DFT results

With DFT-PBE, we obtain for C1 Mo1 W1 (112̄0) (R3m) (7.5 Å thick) an average nearest-neighbor distance ⟨d_NN⟩ of 2.061 angstrom, a slab thickness d between the centres of the outermost atoms of 6.066 angstrom and a closest atom–atom distance of 1.978 angstrom.